| Formula | Case | Method | Remark | Shortest Si-Ru distance (adsorbate Si, surface Ru) [Å] | Shortest H-Ru distance (adsorbate H, surface Ru) [Å] | max. Si-H bond length (adsorbate) [Å] | Si–Si bond distance in the adsorbate [Å] |
|---|---|---|---|---|---|---|---|
| Si2H6 adsorbed on Ru(10-15) already carrying 8.9 O adatoms per square nanometre | slab cell with a surface area of 1.35 nm² | rev-vdW-DF2 | it may split as it lands; the search may have missed a lower arrangement of the layer | 2.58 | 1.70 | 1.72 | 2.33 |